Simulation summary

compound & case & method & remark & A$_{iso}$(²⁹Si) [MHz] & anisotropic ²⁹Si hyperfine constant b (A∥ = a + 2b) [MHz] \\
\hline
Si & Co-C pair (Co$_{i}$–C$_{Si}$), charge 0, spin 1/2, about C2v symmetry, nucleus: Si with 1 C at 1.99 Å, 1 Co at 2.37 Å and 3 Si at 2.44 to 2.46 Å, 2.37 Å from the atom with the most spin, mean of 2 alike & PBEsol on HSE06 geometries & the isotropic part lacks core polarization & 1.61 & -5.81 \\